compound & symmetry & case & functional & remark & work function [eV] \\
\hline
Al₂GeTe(110) slab & I4̄2d & 6.3-Å-thick slab & PBEsol+D3 & doubtful & 4.89 \\
Co₂PtNi₄(100) slab & Imm2 & 5.1-Å-thick slab & WC & - & 4.44 \\
Ru₅Pt₄(110) slab & I4/mmm & 11.5-Å-thick slab & OFR2 & - & 5.17 \\
RhSb & - & slab model of the (001) surface, roughly 10 Å in thickness, outermost Sb sites occupied by Ge & DFT-PBEsol & - & 4.45 \\
Pd4AuSn & C2/m & (100) surface, 8.4 Å film & DFT-PBEsol & - & 4.61 \\
SrPt₂As₂(010) slab & P2₁/c & 8.9-Å-thick slab & mBEEF & doubtful: the cells may differ in a second way, such as a distortion that only some of them made, so their differences needn't come from the stated change & 4.07 \\
MnCo₅Ga₂(100) slab & I4/mmm & 10.0-Å-thick slab & HISS & doubtful & 4.40 \\
MnFeNiGa(110) slab & F4̄3m & 8.0-Å-thick slab & DFT-PBEsol & doubtful & 4.78 \\
SnSi₃C(112̄0) slab & R3m & 7.4-Å-thick slab & r²SCAN+SOC & - & 4.64 \\
Sn₃CuO₄ & Amm2 & 2D sheet, 2 monolayers & DFT-HSE06 & doubtful & 4.79 \\
Ti₆PtTe₂(101̄0) slab & P6̄2m & 6.2-Å-thick slab & r²SCAN+SOC & - & 3.71 \\
Sc₂MnC₂(001) slab & C2/m & 10.8-Å-thick slab & DFT-PBEsol & - & 3.29 \\